Relaxed structures from a DFT study of interstitial O near the interface of orthorhombic HfO2(100) on amorphous SiO2

They can include metastable forms and reference structures, such as a clean host or a free molecule. Learned potentials proposed many of the starting structures, and made any amorphous part.

A periodic cell (Hf100O349Si74, charge -2), relaxed in HSE06:
523
Lattice="11.312 11.2991 0 -11.2096 11.2991 0 0 0 25.829" pbc="T T T"
O -1.62 7.98 0.015
O -0.097 10.224 0.033
O -1.558 19.271 0.017
O -0.034 21.51 0.039
O 6.767 12.372 0.116
O 2.873 6.01 0.175
O -6.32 7.641 0.227
O 4.938 7.634 0.225
O -4.496 12.378 0.151
O 2.935 17.313 0.158
O 0.334 6.77 0.329
O 7.238 8.843 0.261
O -4.022 8.853 0.269
O -1.936 13.21 0.288
O 9.327 13.195 0.262
O 0.402 18.069 0.326
O -8.805 10.922 0.396
O 2.441 10.922 0.378
O -6.337 15.451 0.412
O 4.938 15.465 0.397
Hf -2.191 4.116 0.94
Hf -8.813 13.137 0.948
Hf 1.085 4.961 0.96
Hf 2.443 13.135 0.951
Hf -2.132 15.42 0.954
Hf 1.152 16.265 0.974
Hf -7.71 9.302 1.114
Hf 3.546 9.305 1.104
Hf -0.013 8.579 1.196
Hf 6.806 10.691 1.249
Hf 0.043 19.87 1.204
Hf 4.622 5.868 1.302
Hf -4.455 10.689 1.271
Hf 5.928 14.096 1.329
Hf 4.669 17.17 1.304
Hf -3.069 7.386 1.41
Hf -0.791 11.912 1.436
Hf 10.47 11.906 1.425
Hf -5.334 14.096 1.353
Hf -3.015 18.68 1.405
O 8.754 10.705 1.735
O -0.402 3.697 1.83
O -2.505 10.714 1.75
O -6.989 12.907 1.783
O 4.272 12.916 1.776
O -0.343 15.001 1.844
O -4.71 6.204 1.88
O 1.849 8.434 1.893
O -4.65 17.488 1.872
O 1.906 19.731 1.9
O 0.94 1.091 2.437
O 2.007 3.395 2.414
O -5.949 10.05 2.406
O 5.315 10.056 2.391
O 0.99 12.391 2.443
O -3.542 14.623 2.414
O 7.707 14.629 2.395
O 2.056 14.689 2.427
O -2.412 5.593 2.565
O -1.376 7.906 2.557
O 4.145 7.881 2.643
O -2.353 16.893 2.571
O 3.229 16.865 2.645
O -1.327 19.206 2.562
O 3.202 5.566 2.655
O -7.113 7.873 2.655
O -0.273 10.194 2.67
O -4.752 12.315 2.72
O 6.51 12.32 2.688
O -0.223 21.493 2.668
O 0.714 6.116 2.934
O 0.76 17.425 2.944
O -3.784 8.648 2.985
O 7.477 8.637 2.982
O -8.242 10.678 3.014
O 3.017 10.686 3.003
O -5.921 15.315 3.011
O 5.327 15.327 2.998
O -1.503 1.626 3.085
O -1.446 12.927 3.104
Hf 0.255 2.838 3.6
Hf -4.235 5.102 3.638
Hf 2.412 7.295 3.614
Hf -6.618 11.81 3.607
Hf 4.65 11.819 3.597
Hf 0.303 14.139 3.613
Hf -4.175 16.399 3.644
Hf 2.461 18.599 3.625
Hf -2.022 9.657 3.721
Hf 9.235 9.659 3.715
Hf 3.416 4.058 4.009
Hf -1 6.273 4.013
Hf -5.628 8.556 3.976
Hf 5.633 8.557 3.962
Hf -10.003 10.833 3.977
Hf 1.262 10.832 3.975
Hf -3.293 13.107 4.021
Hf 7.963 13.109 3.999
Hf 3.46 15.361 4.01
Hf -0.951 17.584 4.027
O -7.723 13.268 4.445
O 3.527 13.27 4.442
O -0.971 4.22 4.499
O -5.461 6.502 4.479
O 5.798 6.498 4.465
O 1.249 8.753 4.496
O -3.19 11.059 4.528
O 8.053 11.061 4.502
O -0.912 15.526 4.516
O 1.295 20.05 4.503
O 0.507 1.283 4.992
O -1.737 8.071 5.045
O -6.216 10.319 5.017
O 5.035 10.315 5
O 0.553 12.581 5.007
O -3.939 14.858 5.043
O 7.307 14.855 5.027
O 2.738 5.8 5.1
O 2.78 17.107 5.11
O -1.686 19.382 5.055
O 1.661 3.537 5.178
O -2.83 5.801 5.195
O 3.922 8.044 5.233
O -7.336 8.053 5.25
O -0.586 10.334 5.247
O 1.712 14.84 5.205
O -2.777 17.11 5.198
O -0.535 21.635 5.237
O -5.05 12.592 5.298
O 6.18 12.596 5.256
O 0.175 6.513 5.703
O -4.336 8.792 5.675
O 6.912 8.791 5.67
O -8.805 11.046 5.701
O 2.454 11.048 5.698
O -2.082 13.323 5.746
O 9.165 13.322 5.719
O -6.556 15.545 5.701
O 4.692 15.557 5.7
O 0.215 17.818 5.725
Hf -2.204 4.064 6.277
Hf 4.55 6.317 6.265
Hf 0.066 8.589 6.261
Hf -4.444 10.851 6.278
Hf 6.809 10.858 6.259
Hf -8.923 13.099 6.259
Hf 2.324 13.092 6.26
Hf -2.149 15.377 6.287
Hf 4.589 17.625 6.28
Hf 0.111 19.913 6.276
Hf 1.354 5.106 6.638
Hf -3.181 7.389 6.596
Hf -7.64 9.648 6.622
Hf 3.616 9.629 6.601
Hf -0.901 11.922 6.607
Hf 10.359 11.927 6.593
Hf 5.864 14.163 6.632
Hf -3.128 18.714 6.604
Hf -5.383 14.164 6.655
Hf 1.393 16.419 6.66
O -0.375 3.968 7.133
O -4.878 6.207 7.106
O 1.899 8.512 7.124
O 8.633 10.766 7.122
O -4.812 17.508 7.093
O 1.953 19.818 7.128
O -2.626 10.777 7.165
O -7.096 13.022 7.158
O 4.136 13.04 7.159
O -0.322 15.257 7.159
O 0.817 1.142 7.545
O -1.4 7.912 7.626
O -5.874 10.193 7.633
O 5.374 10.191 7.616
O 0.869 12.43 7.576
O -1.346 19.243 7.643
O 3.136 5.636 7.654
O -3.599 14.723 7.692
O 7.633 14.719 7.676
O 3.178 16.947 7.682
O 1.994 3.368 7.848
O -2.534 5.654 7.814
O 4.243 7.928 7.827
O -0.273 10.165 7.801
O -2.461 16.971 7.817
O -0.217 21.493 7.811
O -7.019 7.945 7.851
O -4.718 12.45 7.938
O 6.507 12.446 7.859
O 2.014 14.682 7.907
O 0.76 6.218 8.325
O -3.769 8.519 8.319
O 7.497 8.514 8.328
O 3.043 10.775 8.337
O 0.803 17.546 8.339
O -1.541 1.709 8.351
O -8.207 10.78 8.366
O -1.475 13.041 8.401
O -5.964 15.244 8.39
O 5.264 15.236 8.395
Hf 0.193 2.854 8.904
Hf -4.356 5.18 8.894
Hf 2.495 7.361 8.874
Hf -2.07 9.667 8.864
Hf 9.192 9.75 8.891
Hf -6.505 11.944 8.945
Hf 4.755 11.935 8.91
Hf 0.221 14.171 8.93
Hf -4.289 16.495 8.886
Hf 2.519 18.722 8.881
Hf 1.212 10.759 9.144
Hf -1.084 6.337 9.19
Hf -10.059 10.822 9.19
Hf -1.05 17.733 9.189
Hf 3.409 4.005 9.326
Hf 5.668 8.639 9.257
Hf -5.591 8.664 9.282
Hf -3.313 13.206 9.33
Hf 7.933 13.169 9.278
Hf 3.446 15.332 9.331
O 1.211 8.707 9.645
O -5.599 6.567 9.675
O 5.66 6.552 9.654
O 1.218 20.046 9.652
O -1.035 4.287 9.785
O 8.015 11.143 9.805
O -0.921 15.65 9.815
O -2.999 11.205 9.932
O 3.529 13.25 9.936
O -7.661 13.277 9.949
O 0.73 1.278 10.044
O 0.653 12.503 10.088
O 2.747 5.784 10.219
O -1.706 8.085 10.208
O -6.102 10.433 10.219
O 5.066 10.399 10.192
O 2.751 17.128 10.239
O -1.665 19.487 10.239
O -0.596 10.292 10.335
O -2.899 5.904 10.38
O -3.915 15.003 10.369
O 7.28 14.966 10.366
O -2.827 17.271 10.376
O -0.594 21.758 10.394
O 1.556 3.558 10.464
O 3.846 8.135 10.509
O -7.401 8.185 10.523
O 6.126 12.743 10.52
O -5.028 12.737 10.583
O 1.633 14.832 10.601
O -4.277 8.898 10.934
O 9.125 13.415 10.95
O 0.022 6.465 11.009
O 6.856 8.84 10.95
O -6.561 15.565 11.032
O 4.651 15.597 11.027
O 0.049 17.88 11.001
O -9.028 10.816 11.119
O 2.265 10.82 11.085
O -2.086 13.494 11.115
Hf 4.435 6.347 11.417
Hf 0.114 8.561 11.41
Hf 4.474 17.705 11.428
Hf 0.148 20.022 11.433
Hf -2.28 4.183 11.453
Hf 2.207 12.846 11.475
Hf -2.2 15.566 11.465
Hf -4.541 10.906 11.634
Hf 6.628 10.887 11.555
Hf -1.251 11.689 11.634
Hf -9.049 12.959 11.553
Hf -3.062 7.495 11.821
Hf 1.252 16.574 11.829
Hf -3.02 18.859 11.841
Hf 1.219 5.093 11.921
Hf 9.872 11.761 11.97
Hf 5.908 14.327 12.042
O -4.916 6.34 12.135
Hf -5.283 14.328 12.09
O -4.849 17.592 12.14
O 1.79 8.24 12.304
Hf 3.334 9.441 12.26
Hf -7.967 9.544 12.323
O 1.842 19.56 12.295
O 8.337 10.695 12.446
O -0.495 3.879 12.497
O -2.805 11.023 12.546
O -0.399 15.277 12.5
O 0.436 1.433 12.58
O 0.334 12.773 12.589
O 2.967 5.862 12.78
O 3.031 17.103 12.801
O 2.196 3.33 12.924
O -2.505 5.749 12.945
O -1.397 8.136 12.866
O -0.297 10.274 12.896
O -7.674 12.228 12.895
O 3.517 12.329 12.919
O -2.443 17.091 12.95
O -1.319 19.422 12.884
O 5.131 10.344 13.023
O 6.133 12.532 13.032
O -0.257 21.566 12.998
O 4.614 7.693 13.14
O -6.05 10.318 13.065
O -5.066 12.525 13.077
O -6.667 7.699 13.169
O 1.94 14.568 13.248
O -3.683 15.063 13.186
O 7.433 15.103 13.157
Si -0.39 2.542 13.443
Si 0.332 14.16 13.391
O -3.98 8.218 13.525
O 9.523 13.082 13.504
Si 6.079 7.149 13.552
Si -5.182 7.194 13.554
O 7.271 8.185 13.559
O -6.509 14.701 13.607
O 4.584 14.709 13.553
Si -6.368 11.79 13.741
Si 4.835 11.805 13.713
O 0.785 5.789 13.792
O 0.843 17.135 13.763
Si -0.937 9.246 13.98
Si -0.901 20.499 14.037
Si -3.477 5.115 14.098
Si -3.386 16.421 14.109
Si 3.204 3.481 14.206
O -8.555 9.847 14.22
O 2.742 9.826 14.152
Si 2.271 6.076 14.297
Si 3.214 14.8 14.349
Si 2.322 17.413 14.297
O -4.797 5.975 14.595
O -4.739 17.23 14.595
O 0.327 8.705 14.811
O 0.217 2.787 14.895
O -0.212 13.962 14.852
O 0.359 19.971 14.881
O 2.95 4.835 15.07
Si 1.908 8.884 15.138
O -2.059 9.582 15.102
O 9.16 9.554 15.12
O 2.944 16.175 15.142
O 2.538 7.391 15.177
O 2.59 18.71 15.198
Si 1.933 20.197 15.209
O 4.83 11.974 15.342
O -8.303 13.624 15.326
O -2.584 4.952 15.441
O -6.384 11.979 15.368
O 2.929 13.653 15.461
O -2.494 16.288 15.452
O -10.737 11.624 16.002
O 0.429 11.584 15.97
Si -0.016 1.851 16.175
Si -0.191 13.049 16.179
Si 4.184 13.119 16.319
Si -7.101 13.151 16.272
O -1.751 7.318 16.406
O -1.605 1.739 16.503
O 5.154 14.421 16.507
O -6.17 14.479 16.49
O -1.704 18.647 16.475
Si -2.034 8.908 16.585
O -1.743 12.855 16.588
Si -2.025 20.234 16.621
Si -1.856 5.73 16.671
O 1.842 9.5 16.661
Si -1.817 17.06 16.709
O 1.842 20.791 16.741
O -0.461 4.982 17.014
Si 0.609 10.431 17.117
O -0.427 16.303 17.063
Si 0.623 21.775 17.153
O 0.589 13.909 17.303
O 7.591 14.337 17.304
O -3.744 14.401 17.275
O 0.701 2.653 17.388
O -3.454 9.124 17.393
O 7.754 9.134 17.412
O -0.795 9.627 17.371
O -0.805 20.999 17.382
Si 6.132 14.839 17.721
Si -5.208 14.902 17.702
O -7.551 12.725 17.789
O 3.759 12.684 17.831
Si -2.569 13.472 17.824
Si 8.849 13.475 17.782
Si -0.146 3.819 18.112
O -2.624 5.551 18.07
Si -0.171 15.086 18.11
O 6.165 16.411 18.133
O -5.15 16.473 18.129
O -2.614 16.858 18.084
O 0.967 11.244 18.477
O -10.425 11.309 18.522
O 8.298 12.176 18.558
O -1.488 3.096 18.702
O -3.234 12.27 18.662
O -1.529 14.381 18.68
Si -4.165 8.891 18.853
Si 7.047 8.906 18.875
Si -3.91 5.785 18.974
O 5.652 14.003 19.02
O -5.684 14.067 18.999
Si -3.903 17.11 18.98
O -5.779 9.044 19.14
O 5.433 9.035 19.168
O 0.695 4.382 19.337
O -3.947 7.357 19.257
O 7.296 7.379 19.289
Si 4.325 13.132 19.298
Si -7.001 13.173 19.262
O 0.709 15.573 19.347
O 1.289 6.936 19.701
O 1.337 18.142 19.661
O -3.446 9.924 19.872
O 7.74 9.963 19.881
Si 0.344 10.95 19.934
O -1.199 11.304 19.94
Si -2.78 11.389 19.93
Si 8.501 11.381 19.939
O 0.631 20.609 20.02
Si 0.378 22.185 19.988
O 0.512 9.376 20.131
O 4.747 11.815 20.104
O -6.562 11.859 20.074
O 10.041 11.143 20.23
O -7.948 13.99 20.321
O 3.384 13.959 20.346
O -3.775 5.07 20.411
Si 1.19 5.469 20.374
O -8.159 8.672 20.361
O 3.067 8.765 20.426
O -3.762 16.365 20.399
Si 1.211 16.689 20.364
Si 1.62 19.479 20.53
Si 1.54 8.258 20.597
Si -6.558 8.779 20.558
Si 4.676 8.786 20.599
O 2.663 5.133 20.909
O 2.678 16.364 20.914
O -10.175 11.702 21.133
O 1.027 11.794 21.113
O 7.967 12.293 21.137
O -6.124 15.61 21.208
O 5.142 15.681 21.177
O -6.044 7.449 21.326
O 5.163 7.429 21.338
O -3.185 12.171 21.259
Si 3.559 3.9 21.392
Si 3.643 15.191 21.402
O -6.2 9.934 21.637
O 0.208 5.533 21.663
O 5.079 9.915 21.694
Si -6.53 11.501 21.653
Si 4.733 11.479 21.69
Si -4.627 15.908 21.677
Si 6.639 15.944 21.679
O 0.238 16.797 21.657
O 1.083 7.947 22.12
O 1.137 19.209 22.056
O -3.946 14.564 22.234
O 3.304 11.733 22.335
O 7.261 14.593 22.277
O -7.925 11.759 22.366
Si -3.952 12.969 22.395
Si 7.276 12.995 22.379
Si 1.737 11.982 22.536
O -5.453 12.39 22.461
O 5.787 12.386 22.508
Si -9.5 11.946 22.558
O -4.759 5.795 22.818
Si 0.46 6.624 22.837
O -4.723 17.062 22.811
Si 0.516 17.906 22.813
Si -5.794 7.042 22.874
Si 5.451 7.01 22.879
O 3.336 3.656 22.983
O 3.455 14.947 22.999
O 1.375 2.116 23.144
O 1.454 13.456 23.136
O 4.081 6.674 23.644
O 1.226 10.903 23.642
O 4.138 18.007 23.624
O -0.908 6.768 23.671
O -5.098 8.243 23.732
O 6.162 8.207 23.73
O -9.994 10.86 23.661
O 8.136 12.695 23.724
O -0.84 18.061 23.668
O -3.137 12.697 23.768
O 1.679 17.515 23.842
O 1.615 6.21 23.865
Si 2.495 2.843 24.11
Si 2.58 14.152 24.118
Si 2.826 6.952 24.663
Si 2.882 18.261 24.651
O -7.901 13.044 24.943
O 3.367 13.034 24.947
O 2.659 8.478 25.152
Si -5.398 8.683 25.239
Si 5.862 8.669 25.232
Si -10.102 11.054 25.244
Si 1.141 11.072 25.231
Si 7.962 13.212 25.224
O 2.711 19.782 25.156
Si -1.119 6.436 25.26
Si -3.307 13.222 25.259
Si -1.053 17.73 25.258
O 1.861 3.574 25.468
O -0.63 4.792 25.502
O 1.94 14.878 25.479
O -0.563 16.088 25.514
O -6.067 10.104 25.631
O 5.193 10.093 25.614
O -3.794 14.72 25.611
O 7.475 14.71 25.585
O 0.589 1.221 25.747
O -2.665 5.892 25.802
O 0.632 12.535 25.751
O -2.601 17.187 25.8
